According to HSE06, Cs2BaSn2Te4 in C2/m has a computed widest DOS gap near the Fermi level E$_{F}$ of 1.116 eV and a computed E$_{gap}$ (HOMO-LUMO) of 1.116 eV.
At the r2SCAN level, zinc replacing aluminum in huntite-type Al$_{3}$YB$_{4}$O$_{12}$ (1 out of 6) shows a net spin magnetization integrated over the cell of 1 Bohr magnetons and a highest spin magnetic moment among all atomic sites of 0.131 Bohr magnetons.